{"compound": "Ca3Te2Se", "space_group": "Immm", "method": "r²SCAN+rVV10", "elastic stiffness C44 [GPa]": 22.9, "elastic stiffness C55 [GPa]": 43.6, "elastic stiffness C66 [GPa]": 23.3}
{"compound": "TiTa5Nb2", "space_group": "I4/mmm", "method": "DFT-r2SCAN", "elastic stiffness C11 [GPa]": 245, "elastic stiffness C12 [GPa]": 153, "elastic stiffness C13 [GPa]": 153, "elastic stiffness C33 [GPa]": 246, "elastic stiffness C44 [GPa]": 59.8, "elastic stiffness C66 [GPa]": 62.9}
{"compound": "Tb3Ir3Ga8", "space_group": "Immm", "method": "DFT-r2SCAN", "elastic stiffness C44 [GPa]": 59.9, "elastic stiffness C55 [GPa]": 86.4, "elastic stiffness C66 [GPa]": 55.7}
{"compound": "Sr2MnGaS5", "space_group": "P1", "method": "DFT-r2SCAN", "elastic stiffness C45 [GPa]": 0.0, "elastic stiffness C46 [GPa]": 2.9, "elastic stiffness C56 [GPa]": 0.0}
{"compound": "Sc8MgC5", "space_group": "C2/m", "method": "DFT-r2SCAN", "elastic stiffness C44 [GPa]": 36.1, "elastic stiffness C55 [GPa]": 37.1, "elastic stiffness C66 [GPa]": 57.3, "elastic stiffness C15 [GPa]": -2.5, "elastic stiffness C25 [GPa]": 10.9, "elastic stiffness C35 [GPa]": 11.1}
{"compound": "LaCu2Zn", "space_group": "R-3m", "method": "DFT-r2SCAN", "elastic stiffness C11 [GPa]": 139, "elastic stiffness C12 [GPa]": 66.3, "elastic stiffness C13 [GPa]": 48.0, "elastic stiffness C33 [GPa]": 101, "elastic stiffness C44 [GPa]": 22.4, "elastic stiffness C14 [GPa]": 2.7}
{"compound": "ZnMnSe2", "space_group": "P3m1", "method": "DFT-r2SCAN", "elastic stiffness C11 [GPa]": 84.3, "elastic stiffness C12 [GPa]": 42.9, "elastic stiffness C13 [GPa]": 40.1, "elastic stiffness C33 [GPa]": 106, "elastic stiffness C44 [GPa]": 17.2, "elastic stiffness C14 [GPa]": -0.2}
{"compound": "V2CoIr9", "space_group": "P4/mmm", "method": "DFT-r2SCAN", "elastic stiffness C11 [GPa]": 539, "elastic stiffness C12 [GPa]": 230, "elastic stiffness C13 [GPa]": 232, "elastic stiffness C33 [GPa]": 530, "elastic stiffness C44 [GPa]": 250, "elastic stiffness C66 [GPa]": 265}